Computed values

1. a-Al$_2$O$_3$ with a surface OH coverage of 7.2 per nm², reaction C10H23OSi* + H* → C10H24OSi at a full inhibitor layer of (dimethylamino)dimethyl(octyl)silane (bound by SiMe2(nOct)(NMe2) + H* → SiC10H23* + C2H7N; 2.7 per nm²), simulation cell cross-section 1.11 nm²: transition-state theory on optB88-vdW//r²SCAN+rVV10 (remark: r2SCAN+rVV10 missed its lab check on layers' densities and losses; crowded by its periodic images; one patch of a glass that a learned potential made; the loss may only thin the layer; the slab has a lower form) log10 of net reaction events per site per second at 150 °C, disregarding competing reactions -5.2, log10 of net reaction events per site per second at 250 °C, disregarding competing reactions -0.1, log10 of net reaction events per site per second at 350 °C, disregarding competing reactions 3.3, log10 of net reaction events per site per second at 450 °C, disregarding competing reactions 5.7
2. gaseous GeMe3(NCO), name: (isocyanato)trimethylgermane: ωB97X-D3(BJ) center-to-ligand Ge-C separation 1.941 Å, r(Ge-N) 1.856 Å, angle between two Ge–C bonds 113 °, smallest angle between Ge–C and Ge–N bonds at the same Ge atom 105 °, largest ∠C–Ge–N 107 °
3. reaction TiI4(g) + 10/3 SiH3CH3(g) → TiSi2(s) + 4/3 SiI3CH3(g) + 4 H2(g) + 2 CH4(g): optB88-vdW//rev-vdW-DF2 (remark: this method missed its lab check, putting depositions too far uphill) ΔE$_{rxn}$ (electronic) -0.43 eV, free energy change of the reaction at 200 °C, 1 bar of each gas -1.72 eV, free energy change of the reaction at 300 °C, 1 bar of each gas -1.98 eV, free energy change of the reaction at 400 °C, 1 bar of each gas -2.25 eV
4. reaction Hhfac* → hfac* + H* on Al-terminated θ-CuAl2(001), Hhfac: hexafluoroacetylacetone (enol), hfac: hexafluoroacetylacetonate: RPBE//rev-vdW-DF2 reaction barrier measured from the adsorbed reactant 0.67 eV, transition-state energy relative to the gas-phase reactant -0.72 eV
5. monoclinic ZrO$_2$ (P21/c) alloyed with Y and Ta at 6.25% and 6.25% of the metal sites, respectively, fully relaxed Zr$_{28}$Y$_2$Ta$_2$O$_{64}$ supercell, one special quasi-random structure: r²SCAN (remark: not checked against measurements) shortest lattice parameter of the pseudocubic cell 5.159 Å, length of the middle pseudocubic axis 5.230 Å, longest edge of the pseudocubic cell 5.335 Å
6. cubic TaN (space group No. 225), under uniaxial tension along [111], all other stress components relaxed: PBEsol (remark: in r2SCAN the structure is unstable, or nearly so, even before it's strained) true stress in tension at 45% strain 101.7 GPa, true stress in tension at 47.5% strain 103.6 GPa, true stress in tension at 50% strain 104.5 GPa, true stress in tension at 52.5% strain 104.7 GPa, true stress in tension at 55% strain 104.2 GPa, true stress in tension at 57.5% strain 103.0 GPa
7. [ZnCl$_2$(H$_2$O)$_2$](aq), four-coordinate tetrahedral, total spin 0: B3LYP-D4/C-PCM with 12 explicit outer waters mean Zn–Cl bond distance 2.282 Å, ⟨r(Zn–OH2)⟩ 2.026 Å, number of H-bonds donated by the solute to the outer waters 4, no. of H-bonds accepted from outer H₂O 4
8. zinc-blende BP, interstitial copper atom (Cu$_\text{i}$), charge +1, defect conc. 1E20 cm-3, w/o free-carrier scattering: HSE06 (partly with r²SCAN force constants) + T-matrix and Boltzmann transport (remark: the same calculation in r2SCAN missed its lab check on dopants that give free carriers) LTC at room temperature with a 20 nm boundary MFP 29.9 W/m·K, LTC at room temperature with a 100 nm boundary MFP 71.8 W/m·K, LTC at room temperature with a 1000 nm boundary MFP 122 W/m·K